DFT results

r2SCAN run on InGaZnO4 in a low-density amorphous state at 4.75 g/cm³, In atom (bonded to 4 O and 1 H; to 5 O without the defect; 2.07 Å from the defect) at an O vacancy holding two H (charge +2; as one H on metal and a hydroxyl; the missing O was bonded to 1 In, 1 Ga and 1 Zn; nearest metals Ga at 1.8 Å, In at 2.1 Å, Zn at 2.6 Å, Ga at 3.1 Å and Zn at 3.8 Å) (remark: such values missed their lab check, which had only other elements; a learned potential made the glass) finished: quadrupole coupling C_Q of ¹¹⁵In = 177 MHz, field-gradient asymmetry η = 0.17